{"compound": "wurtzite beryllia", "system": "interstitial K (K_i) diffusion, path: the lowest for long-range travel within one plane, charge +1", "method": "DFT (PBEsol)", "remark": "not checked against measurements", "lowest principal value of the migration dipole tensor, P_saddle − ⟨P_ground⟩ with the ground state averaged over its orientations (positive when it dilates the lattice) [eV]": -9.4, "middle eigenvalue of ΔP = P_saddle − ⟨P_ground state⟩, with ⟨ ⟩ the average over orientations (positive for lattice expansion) [eV]": -6.7, "largest eigenvalue of ΔPij = Pij(saddle) − ⟨Pij(ground state)⟩ averaged over orientations (positive for lattice expansion) [eV]": 17.5}
{"compound": "transition state in the aqueous oxidation of the Ge-Ge bond of GeH3-GeH3 (a cluster model of germanium) by peracetic acid", "system": "3 further explicit waters, etchant at 1 mol/L, one-step oxidation; at this point: 2 Ge-O bonds form, Ge-Ge breaks, O-O breaks and H transfer", "method": "ωB97M-V/SMD//B3LYP-D4", "remark": "probably too high, as this functional overestimates saddles with a long O-O bond", "Wiberg index of the scissile Ge–Ge bond to the leaving group": 0.70, "q_IAO(central Ge) [e]": 0.37, "IAO charge on the leaving Ge [e]": 0.36, "WBI(Ge–O, forming)": 0.23}
{"compound": "Ge(100)-(2×1), with one H on each dimer atom, after replacing 4.7 H per nm² by F", "system": "removal of one surface atom as GeF2(g), 1.28 nm² cell", "method": "r2SCAN+rVV10", "remark": "not checked against measurements; an upper bound", "removal energy at the easiest site found, with any ligands taken from the surface [eV]": 3.12}
{"compound": "the reaction Ru(EtCp)(dmpd)* → Ru(cyclo[C(CH2CH3)CCHCHCH])(dmpd)* + H* on Ru(10-15) precovered with 5.9 CO per nm²", "system": "1.69 nm² cell, dmpd: 2,4-dimethylpentadienyl", "method": "harmonic transition-state theory on optB88-vdW//rev-vdW-DF2", "remark": "the same calculation in rev-vdW-DF2 missed its lab check on clean surfaces' barriers; the barrier may be too high, as the path starts above the reactants' lowest state; any barrier to entering the layer is left out; may be too fast, as any rise to the separated fragments isn't counted", "log₁₀ of the reaction probability per gas-surface collision at 300 °C, without blocking by the layer": 0.0}